tetragonal MgIr2Ga2 (P4/mbm), at 6 GPa; DFT-r2SCAN; V/N 14.6 Å³ per atom